We ran r²SCAN on PuPtGe (space group Imm2) and found that its V/N is 20.1 Å3/atom.